Formula, Theory, Remark, Result
CuCrO₂(11̄02)/cubic GeTe(100), r2SCAN+rVV10 with HSE06 band edges, -, VBO (CuCrO₂ − GeTe) -1.05 eV; CBO (CuCrO₂ − GeTe) 1.93 eV
"F-43m CuI(110) on Pn-3m Cu2O(110), fit 2", r2SCAN+rVV10 with HSE06 band edges, -, VBO (CuI − Cu₂O) 0.329 eV; CBO (CuI − Cu₂O) 0.933 eV
TbPO₄(100)/cubic ZrO₂(111), r2SCAN+rVV10 with HSE06 band edges, 4f levels left out, VBO (TbPO₄ − ZrO₂) -0.428 eV; CBO (TbPO₄ − ZrO₂) 2.49 eV
c-BN(100)/Sr₃Sn₂O₇(100), r2SCAN+rVV10 with HSE06 band edges, -, VBO (BN − Sr₃Sn₂O₇) 2.21 eV; CBO (BN − Sr₃Sn₂O₇) 3.87 eV
tetragonal GeO₂(100)/GeSb₂Te₄(0001), r2SCAN+rVV10 with HSE06 band edges, -, VBO (GeO₂ − GeSb₂Te₄) -3.82 eV; CBO (GeO₂ − GeSb₂Te₄) -0.300 eV
InSb(110)/RuSi(110), r2SCAN+rVV10 with HSE06 band edges, -, VBO (InSb − RuSi) -0.338 eV; CBO (InSb − RuSi) -0.946 eV
Ba₂ZnSb₂(010)/monoclinic BiVO₄(010), r2SCAN+rVV10 with HSE06 band edges, -, VBO (Ba₂ZnSb₂ − BiVO₄) 2.69 eV; CBO (Ba₂ZnSb₂ − BiVO₄) 0.167 eV
KErS₂(0001)/hexagonal MoTe₂(0001), r2SCAN+rVV10 with HSE06 band edges, 4f levels left out, VBO (KErS₂ − MoTe₂) 0.706 eV; CBO (KErS₂ − MoTe₂) 2.70 eV
"PtS(101)/SnO₂(100), coincidence cell 2", r2SCAN+rVV10 with HSE06 band edges, -, VBO (PtS − SnO₂) 2.51 eV; CBO (PtS − SnO₂) 1.22 eV
PdSe₂(001)/c-BN(100), r2SCAN+rVV10 with HSE06 band edges, -, VBO (PdSe₂ − BN) 0.788 eV
LaCrO₃(100)/Ge(110), r2SCAN+rVV10 with HSE06 band edges, -, VBO (LaCrO₃ − Ge) -2.84 eV; CBO (LaCrO₃ − Ge) 0.892 eV
SrCl₂(110)/RbErS₂(101̄4), r2SCAN+rVV10 with HSE06 band edges, 4f levels left out, VBO (SrCl₂ − RbErS₂) -2.22 eV; CBO (SrCl₂ − RbErS₂) 1.27 eV
Cu₂ZnGeS₄(001)/AlGa₃N₄(010) [wurtzite (11-20)], r2SCAN+rVV10 with HSE06 band edges, -, VBO (Cu₂ZnGeS₄ − AlGa₃N₄) 0.710 eV; CBO (Cu₂ZnGeS₄ − AlGa₃N₄) -1.36 eV
BaAgSb(101̄0)/cubic GaN(110), r2SCAN+rVV10 with HSE06 band edges, -, VBO (BaAgSb − GaN) 2.74 eV; CBO (BaAgSb − GaN) 0.0945 eV
CaIn₂P₂(0001)/Si(111), r2SCAN+rVV10 with HSE06 band edges, -, VBO (CaIn₂P₂ − Si) 0.567 eV; CBO (CaIn₂P₂ − Si) 0.593 eV
La₂Zr₂O₇(110)/YNiSb(110), r2SCAN+rVV10 with HSE06 band edges, -, VBO (La₂Zr₂O₇ − YNiSb) -3.89 eV; CBO (La₂Zr₂O₇ − YNiSb) 1.25 eV